Simulation summary

m-hafnium oxide, H interstitial defect complexed with a F-for-O substitution, on the O site with 3 Hf neighbours at a mean 2.08 Å, net spin 1 μB at charge +1 and 0 μB at charge 0, in a metastable form at charge +1 | DD-r2SCAN + one-dimensional multiphonon theory with HSE06 coupling (remark: one charge is never the lowest (negative U); one vibration describes it poorly; other routes probably dominate; depends on where the coupling is taken; such values missed their lab check badly, and real capture can be far faster) | electron trapping cross-section at 300 K, direct multiphonon mechanism, trap charge +1 before capture: 3.3e-17 cm²
β-Si3N4 (P63/m), N on Si's site, net spin 0 μB at charge -1 and 1 μB at charge -2 | r2SCAN + one-dimensional multiphonon theory with HSE06 coupling (remark: other routes probably dominate; such values missed their lab check badly, and real capture can be far faster) | direct non-radiative multiphonon capture cross-section for holes at 300 K, defect initially in charge state -2: 3.5e-17 cm²
3C-silicon carbide (F-43m, #216), Ni-for-Si substitution, net spin 2 μB at charge 0 and 3 μB at charge -1 | DD-r2SCAN + one-dimensional multiphonon theory with HSE06 coupling (remark: from an extrapolated curve; other routes probably dominate; such values missed their lab check badly, and real capture can be far faster) | direct non-radiative multiphonon capture cross-section for holes at 300 K, defect initially in charge state -1: 3.7e-17 cm²
hexagonal gallium nitride, nitrogen–gallium divacancy, net spin 1 μB at charge +1 and 0 μB at charge 0 | r2SCAN + one-dimensional multiphonon theory with HSE06 coupling (remark: other routes probably dominate; depends on where the coupling is taken; such values missed their lab check badly, and real capture can be far faster) | electron trapping cross-section at 300 K, direct multiphonon mechanism, trap charge +1 before capture: 2.9e-20 cm²